Simulation summary

PBE+D3(BJ) predicts that Au5HI4 [I4/mmm] (on the lattice of Au5HBr4) has a density of states within about 0.2 eV of the Fermi level of 0.097 states/eV per atom.
DFT (LDA) gives aluminum antimonide (AlSb) [No. 187] (lattice fixed to that of InSb) a density of states within about 0.2 eV of the Fermi level of 0.529 states/eV per atom.